Simulation summary

Compound	Symmetry	Method	Remark	Result
FeRh₇	Fm3̄m	r²SCAN	-	Fe 3d PDOS at EF (states/eV/Fe atom) 0.42; Rh 4d PDOS at EF (states/eV/Rh atom) 0.89
Sc₄TiAu₅	P4/mmm	r²SCAN	-	bulk modulus K 120 GPa
RhPtCu3	C2/m	r²SCAN	-	magnetic moment 0.05 μB/atom
Na₂ScSbS₄	Imma	r²SCAN	-	energy above the hull (EAH) 38 meV/atom; E_coh per atom 3.94 eV atom⁻¹; theoretical density 3.32 g/cm³; energy of formation including the spin-orbit interaction -1.371 eV atom⁻¹
MnGaRhO₆	P4₂nm	r²SCAN+U	-	magnetization 0.13 T; spin polarization at the Fermi level 56 %
CsLiZn₂H₆	C2/c	r²SCAN	-	number of 5p electrons per cesium atom in filled states 6.0; centre of gravity of the occupied Cs 5p states with respect to the top of the valence band -7.18 eV; number of 3d electrons per zinc atom in filled states 10; centre of gravity of the occupied Zn 3d states with respect to the top of the valence band -5.28 eV; number of 1s electrons per hydrogen atom in filled states 1.6; centre of gravity of the occupied H 1s states with respect to the top of the valence band -2.08 eV
Ag₂InAsS₄	P1	r²SCAN	-	∂Eg/∂p -82.1 meV/GPa; theoretical ∂Eg/∂(ln V) 3.02 eV; theoretical volume deformation potential of the minimum direct band gap 2.53 eV; bulk modulus B 36.7 GPa
Ni₇AlSi₂	I4/mmm	r²SCAN	-	mean net atomic charge of Ni from Bader analysis -0.46 e; mean net atomic charge of Al from Bader analysis 1.97 e; mean net atomic charge of Si from Bader analysis 0.64 e
Zn₅Al	C2/m	r²SCAN	-	density of states at the Fermi energy 0.28 per eV per atom
Cu2HgGeTe2Se2	Fmm2	r²SCAN+rVV10	-	plasma energy ħω_p 0.58 eV; RMS Fermi velocity 3.11 ×10⁵ m/s; ρ0λ product 564 ×10⁻¹⁶ Ω m²; ωp,min 0.48 eV; largest intraband plasma frequency 0.63 eV; ρ0λ along the best axis 435 ×10⁻¹⁶ Ω m²
AcHfIrO₆	P312	HSE06	-	max. abs. magnetic moment per Ir atom (within atomic spheres) 0.91 μB; max. abs. magnetic moment per O atom (within atomic spheres) 0.18 μB
FeSc₂VO₆	P1	r²SCAN+U shifted to the HSE06 gap	-	refractive index at 589 nm nearly normal to the ac plane 1.27; refractive index at 589 nm at 31° to the c axis 2.23; n (λ = 589 nm, E at 30° to a) 2.50
Cu₃Nb₂O₈	P1̄	r²SCAN	-	me* (DOS) 9.1 m_0; effective density of states in the conduction band at room temperature 6.8e+20 per cm³; energy difference from the first conduction band to the next with the same spin 0.00 eV; hole effective mass 6.7 m_0; hole DOS effective mass 9.6 m_0; effective density of states for holes at room temperature 7.5e+20 per cm³
MoMnGaC	P6̄m2	r²SCAN	metallic, and in good metals electrons carry most of the heat	K/μ 1.50; P-wave velocity VP 5.99 km s⁻¹; transverse sound velocity 3.56 km s⁻¹; Debye velocity 3.94 km s⁻¹; Debye temperature θD 507 K; minimum lattice thermal conductivity 1.4 W/mK
NiSb3(PO4)6	R3	HSE06	-	theoretical Eg 2.49 eV
C14H13ClHgN4O3	Cc	r²SCAN+rVV10	-	volume per atom 10.3 Å³ per atom
Sr₂InGaS₅	Cmc2₁	r²SCAN	-	mean Sr Bader volume 18.7 Å3; mean In Bader volume 15.7 Å3; mean Ga Bader volume 12.3 Å3; mean S Bader volume 29.1 Å3
Ti₄Rh₂In₅	P2/m	r²SCAN	-	bulk modulus K 108 GPa
La₃Pt₂Ga₉	Immm	r²SCAN	-	number of 5d electrons per lanthanum atom in filled states 2.2; La 5d-band center vs. EF (occupied states) -2.58 eV; number of 4f electrons per lanthanum atom in filled states 0.2; La 4f-band center vs. EF (occupied states) -1.92 eV; number of 5d electrons per platinum atom in filled states 8.9; Pt 5d-band center vs. EF (occupied states) -3.60 eV
AgPd₃Cl₈	C2/m	HSE06	-	max. abs. magnetic moment per Ag atom (within atomic spheres) 0.40 μB; max. abs. magnetic moment per Cl atom (within atomic spheres) 0.11 μB
Sc2NiAs2	P63/mmc	r²SCAN	-	ħω_p (intraband, unscreened) 2.11 eV; lowest bare plasma energy over all polarisations 1.75 eV; lowest volume plasmon energy Ep 17.63 eV; absorptance averaged over the solar spectrum in the opaque limit 54 %; visible light transmission (VLT) through a 10 nm film 29 %; hyperbolic bandwidth 0.06 eV
K₂Li₂PuS₄	C2/m	r²SCAN	-	volume per atom 23.2 Å³ per atom
Sc₅MnRh₆	Immm	r²SCAN	-	Mn atomic magnetic moment μ(Mn) 4.12 μB
NbCoNiGa	F4̄3m	r²SCAN	-	formation energy from the elements -0.31 eV atom⁻¹
Ca₂AgZn₂	C2/c	r²SCAN	-	mean net atomic charge of Ca from Bader analysis 1.33 e; mean net atomic charge of Ag from Bader analysis -1.16 e; mean net atomic charge of Zn from Bader analysis -0.75 e
Ca₂Cu₂Ge	C2/c	r²SCAN	-	mean net atomic charge of Ca from Bader analysis 1.32 e; mean net atomic charge of Cu from Bader analysis -0.69 e; mean net atomic charge of Ge from Bader analysis -1.26 e
CaCuV₂O₇	P2/c	r²SCAN	-	∂Eg/∂p -16.2 meV/GPa; theoretical ∂Eg/∂(ln V) 1.24 eV; theoretical volume deformation potential of the minimum direct band gap 1.28 eV; log-log slope of magnetic moment versus volume 0.13; bulk modulus B 76.8 GPa
CrNiP	P6̄2m	r²SCAN	-	plasma energy ħω_p 1.82 eV; RMS Fermi velocity 2.63 ×10⁵ m/s; ρ0λ product 42.5 ×10⁻¹⁶ Ω m²; ωp,min 1.79 eV; largest intraband plasma frequency 1.88 eV; ρ0λ along the best axis 37.9 ×10⁻¹⁶ Ω m²
Ti₂Co₃Ge₂	R3m	r²SCAN	-	shortest Ti–Co distance 2.40 Å; shortest Co–Ge distance 2.42 Å
Rh₃In₂Sn	P3̄m1	r²SCAN	-	R(450 nm) 43 %; R(550 nm) 47 %; R(633 nm) 46 %; R(650 nm) 46 %
La₆Cu₂Au	Immm	r²SCAN	-	number of 5d electrons per lanthanum atom in filled states 2.3; La 5d-band center vs. EF (occupied states) -1.36 eV; number of 4f electrons per lanthanum atom in filled states 0.1; La 4f-band center vs. EF (occupied states) -1.25 eV; number of 3d electrons per copper atom in filled states 9.6; Cu 3d-band center vs. EF (occupied states) -3.37 eV
CsTlCoBr₄	P2₁/m	r²SCAN+U+rVV10	-	magnitude of ms(Co) with SOC 2.58 μB